First-principles data

According to r²SCAN+rVV10, the SrVO3(001)/Pca2_1-Hf0.5Zr0.5O2(001)/SrVO3(001) heterostructure in short circuit with VO2 electrode termination at both interfaces (8 cation planes thick, ordered alloy, cubic perovskite SrVO3 strained to fit the film, abrupt single-domain model, polarization counted from cubic fluorite) (remark: not checked against measurements) has a mean out-of-plane polar cation-anion offset in the bulk of 0.29 Å.
According to r²SCAN+rVV10, a RuAl(001)/BaTiO3(001)/RuAl(001) capacitor (P4mm film, Ru-terminated electrodes) under short-circuit boundary conditions (16 cation planes thick, ending in TiO2 below and BaO above, CsCl-type RuAl strained to fit the film, abrupt single-domain model, polarized toward the top interface) (remark: not checked against measurements) has a mean out-of-plane polar cation-anion offset in the bulk of 0.14 Å.
According to r²SCAN+rVV10, a short-circuited Al(111)/wurtzite Al0.67Sc0.33N(0001)/Al(111) capacitor (8 cation planes thick, ordered alloy with zigzag chains of the rarer cation, fcc Al strained to fit the film, abrupt single-domain model, with 1/3 O added for each outermost cation at its top interface, polarized away from the top interface) (remark: not checked against measurements) has a mean out-of-plane polar cation-anion offset in the bulk of 0.50 Å.
According to r²SCAN+rVV10, a shorted capacitor of polar (Pca21) HfO2 (001) between Pd(111) electrodes (8 cation planes thick, fcc Pd strained to fit the film, abrupt single-domain model, polarization counted from cubic fluorite) (remark: not checked against measurements) has a mean out-of-plane polar cation-anion offset in the bulk of 0.29 Å.
According to r²SCAN+rVV10, a shorted capacitor of polar (Pca21) ZrO2 (001) between Ir(111) electrodes (8 cation planes thick, fcc Ir strained to fit the film, abrupt single-domain model, polarization counted from cubic fluorite) (remark: not checked against measurements) has a mean out-of-plane polar cation-anion offset in the bulk of 0.29 Å.
According to r²SCAN+rVV10, a short-circuited V(001)/BaTiO3(001)/V(001) capacitor with a tetragonal P4mm film (16 cation planes thick, ending in TiO2 below and BaO above, bcc V strained to fit the film, abrupt single-domain model, polarized away from the top interface) (remark: not checked against measurements) has a mean out-of-plane polar cation-anion offset in the bulk of 0.14 Å.
At the r²SCAN+rVV10 level, an orthorhombic (Pca2_1) Hf0.5Zr0.5O2(001) ferroelectric capacitor with Al(111) electrodes at zero bias (8 cation planes thick, ordered alloy, fcc Al strained to fit the film, abrupt single-domain model, polarization counted from cubic fluorite) (remark: not checked against measurements) shows a mean out-of-plane polar cation-anion offset in the bulk of 0.29 Å.
At the r²SCAN+rVV10 level, the LaNiO3(001)/Pca2_1-Hf0.5Zr0.5O2(001)/LaNiO3(001) heterostructure in short circuit with LaO electrode termination at both interfaces (8 cation planes thick, ordered alloy, cubic perovskite LaNiO3 strained to fit the film, abrupt single-domain model, polarization counted from cubic fluorite) (remark: not checked against measurements) shows a mean out-of-plane polar cation-anion offset in the bulk of 0.29 Å.
According to r²SCAN+rVV10, a shorted capacitor of wurtzite Al0.67Sc0.33N (0001) between Mo(110) electrodes (8 cation planes thick, ordered alloy with zigzag chains of the rarer cation, bcc Mo strained to fit the film, abrupt single-domain model, with 1 N added for each outermost cation at its top interface, polarized away from the top interface) (remark: not checked against measurements) has a mean out-of-plane polar cation-anion offset in the bulk of 0.50 Å.
At the r²SCAN+rVV10 level, a short-circuited Pt(111)/wurtzite Al0.67Sc0.33N(0001)/Pt(111) capacitor (8 cation planes thick, ordered alloy with zigzag chains of the rarer cation, fcc Pt strained to fit the film, abrupt single-domain model, with Si in place of all the outermost cations at its top interface, polarized toward the top interface) (remark: not checked against measurements) shows a mean out-of-plane polar cation-anion offset in the bulk of 0.50 Å.
According to r²SCAN+rVV10, the short-circuited Au/o-Hf0.5Zr0.5O2/Au heterostructure (polar Pca2_1 phase, all layers (111)-oriented) (6 cation planes thick, ordered alloy, fcc Au strained to fit the film, abrupt single-domain model, polarization counted from cubic fluorite) (remark: not checked against measurements) has a mean out-of-plane polar cation-anion offset in the bulk of 0.17 Å.
According to r²SCAN+rVV10, the LaNiO3(001)/Pca2_1-ZrO2(001)/LaNiO3(001) heterostructure in short circuit with LaO electrode termination at both interfaces (8 cation planes thick, cubic perovskite LaNiO3 strained to fit the film, abrupt single-domain model, polarization counted from cubic fluorite) (remark: not checked against measurements) has a mean out-of-plane polar cation-anion offset in the bulk of 0.29 Å.
At the r²SCAN+rVV10 level, a capacitor at V = 0 (film: wurtzite ZnO (0001), both electrodes: NbN (111) with Nb termination) (8 cation planes thick, rock-salt NbN strained to fit the film, single domain) (remark: not checked against measurements) shows a mean out-of-plane polar cation-anion offset in the bulk of 0.63 Å.
At the r²SCAN+rVV10 level, an orthorhombic (Pca2_1) Hf0.5Zr0.5O2(001) ferroelectric capacitor with W(110) electrodes at zero bias (6 cation planes thick, ordered alloy, bcc W strained to fit the film, abrupt single-domain model, polarization counted from cubic fluorite) (remark: not checked against measurements) shows a mean out-of-plane polar cation-anion offset in the bulk of 0.29 Å.
According to r²SCAN+rVV10, a capacitor at V = 0 (film: wurtzite GaN (0001), both electrodes: TaN (111) with Ta termination) (8 cation planes thick, rock-salt TaN strained to fit the film, single domain) (remark: not checked against measurements) has a mean out-of-plane polar cation-anion offset in the bulk of 0.64 Å.
According to r²SCAN+rVV10, an orthorhombic (Pca2_1) Hf0.5Zr0.5O2(001) ferroelectric capacitor with Mo(110) electrodes at zero bias (6 cation planes thick, ordered alloy, bcc Mo strained to fit the film, abrupt single-domain model, polarization counted from cubic fluorite) (remark: not checked against measurements) has a mean out-of-plane polar cation-anion offset in the bulk of 0.29 Å.
At the r²SCAN+rVV10 level, a TaN(001)/Pca2_1-Hf0.5Zr0.5O2(001)/TaN(001) capacitor under short-circuit boundary conditions (8 cation planes thick, ordered alloy, rock-salt TaN strained to fit the film, abrupt single-domain model, polarization counted from cubic fluorite) (remark: not checked against measurements) shows a mean out-of-plane polar cation-anion offset in the bulk of 0.29 Å.
According to r²SCAN+rVV10, a short-circuited Al(001)/wurtzite AlN(0001)/Al(001) capacitor (8 cation planes thick, fcc Al strained to fit the film, abrupt single-domain model) (remark: not checked against measurements) has a mean out-of-plane polar cation-anion offset in the bulk of 0.59 Å.
According to r²SCAN+rVV10, a thin-film AlN(0001) capacitor (wurtzite phase, MoO2-terminated SrMoO3(001) electrodes, short-circuited) (8 cation planes thick, cubic perovskite SrMoO3 strained to fit the film, single domain) (remark: not checked against measurements) has a mean out-of-plane polar cation-anion offset in the bulk of 0.59 Å.
At the r²SCAN+rVV10 level, a shorted capacitor of polar (Pca21) Hf0.5Zr0.5O2 (001) between RuAl(110) electrodes (6 cation planes thick, ordered alloy, CsCl-type RuAl strained to fit the film, abrupt single-domain model, polarization counted from cubic fluorite) (remark: not checked against measurements) shows a mean out-of-plane polar cation-anion offset in the bulk of 0.29 Å.
At the r²SCAN+rVV10 level, a thin-film AlN(0001) capacitor (wurtzite phase, SrO-terminated SrIrO3(001) electrodes, short-circuited) (8 cation planes thick, cubic perovskite SrIrO3 strained to fit the film, abrupt single-domain model) (remark: not checked against measurements) shows a mean out-of-plane polar cation-anion offset in the bulk of 0.59 Å.
At the r²SCAN+rVV10 level, an MFM capacitor of tetragonal (P4mm) KNbO3 (001) with its VN(001) top and bottom electrodes shorted (17 cation planes thick, ending in KO, rock-salt VN strained to fit the film, abrupt single-domain model, polarity named as it started) (remark: not checked against measurements) shows a mean out-of-plane polar cation-anion offset in the bulk of 0.14 Å.
At the r²SCAN+rVV10 level, a capacitor at V = 0 (film: wurtzite Al0.67Sc0.33N (0001), both electrodes: HfN (111) with N termination) (8 cation planes thick, ordered alloy with zigzag chains of the rarer cation, rock-salt HfN strained to fit the film, abrupt single-domain model) (remark: not checked against measurements) shows a mean out-of-plane polar cation-anion offset in the bulk of 0.50 Å.
At the r²SCAN+rVV10 level, a capacitor at V = 0 (film: wurtzite Al0.67Sc0.33N (0001), both electrodes: TiN (111) with Ti termination) (10 cation planes thick, ordered alloy with zigzag chains of the rarer cation, rock-salt TiN strained to fit the film, abrupt single-domain model) (remark: not checked against measurements) shows a mean out-of-plane polar cation-anion offset in the bulk of 0.50 Å.
According to r²SCAN+rVV10, an orthorhombic (Pca2_1) Hf0.5Zr0.5O2(001) ferroelectric capacitor with O-terminated RuO2(100) electrodes at zero bias (4 cation planes thick, ordered alloy, rutile RuO2 strained to fit the film, abrupt single-domain model, polarization counted from cubic fluorite, polarity named as it started) (remark: not checked against measurements) has a mean out-of-plane polar cation-anion offset in the bulk of 0.29 Å.
At the r²SCAN+rVV10 level, a shorted capacitor of polar (Pca21) HfO2 (001) between Zr-ended ZrN(111) electrodes (8 cation planes thick, rock-salt ZrN strained to fit the film, abrupt single-domain model, polarization counted from cubic fluorite) (remark: not checked against measurements) shows a mean out-of-plane polar cation-anion offset in the bulk of 0.29 Å.
At the r²SCAN+rVV10 level, a shorted BaTiO3 FeCAP (P4mm phase, (001) orientation) with RuO2-terminated SrRuO3(001) on both sides (9 cation planes thick, ending in BaO, cubic perovskite SrRuO3 strained to fit the film, abrupt single-domain model, polarity named as it started) (remark: not checked against measurements) shows a mean out-of-plane polar cation-anion offset in the bulk of 0.14 Å.
At the r²SCAN+rVV10 level, ferroelectric orthorhombic (Pca2_1) ZrO2(111) sandwiched between short-circuited V-terminated VN(111) electrodes (6 cation planes thick, rock-salt VN strained to fit the film, abrupt single-domain model, polarization counted from cubic fluorite) (remark: not checked against measurements; the film became distorted at an interface) shows a mean out-of-plane polar cation-anion offset in the bulk of 0.17 Å.
According to r²SCAN+rVV10, a shorted capacitor of tetragonal (P4mm) BaTiO3 (001) between TiC(001) electrodes (17 cation planes thick, ending in BaO, rock-salt TiC strained to fit the film, abrupt single-domain model) (remark: not checked against measurements) has a mean out-of-plane polar cation-anion offset in the bulk of 0.14 Å.
At the r²SCAN+rVV10 level, an orthorhombic (Pca2_1) Hf0.5Zr0.5O2(001) ferroelectric capacitor with Zr-terminated ZrN(111) electrodes at zero bias (8 cation planes thick, ordered alloy, rock-salt ZrN strained to fit the film, abrupt single-domain model, polarization counted from cubic fluorite) (remark: not checked against measurements) shows a mean out-of-plane polar cation-anion offset in the bulk of 0.29 Å.
According to r²SCAN+rVV10, an IrAl(001)/PbTiO3(001)/IrAl(001) capacitor (P4mm film, Ir-terminated electrodes) under short-circuit boundary conditions (17 cation planes thick, ending in PbO, CsCl-type IrAl strained to fit the film, abrupt single-domain model) (remark: not checked against measurements) has a mean out-of-plane polar cation-anion offset in the bulk of 0.41 Å.
According to r²SCAN+rVV10, an orthorhombic (Pca2_1) HfO2(001) ferroelectric capacitor with Mo-terminated MoN(0001) electrodes at zero bias (8 cation planes thick, NiAs-type MoN strained to fit the film, abrupt single-domain model, polarization counted from cubic fluorite) (remark: not checked against measurements) has a mean out-of-plane polar cation-anion offset in the bulk of 0.29 Å.